Simulation summary

intermetallic Hf₂Ag in I4/mmm, #139, at 3 GPa by DFT-PBE -> theoretical band gap 0.00 eV
YLuH₆O₆ in P6̄, #174 by DFT-PBEsol -> density 5.287 g/cm³, mean distance to the nearest neighbour 1.177 Å, lattice constant a 6.201 Å, lattice constant c 3.451 Å, mean distance from the Lu site to its 6 nearest neighbours 2.354 Å
W₂NbMoGe₂Si₆ in Pm, #6, -2% biaxial strain in the (001) plane by DFT-PBEsol -> volume 13.6 Å³ per atom
Al₂PAs in P4̄m2, #115 by DFT-r2SCAN -> formation energy -0.68 eV per atom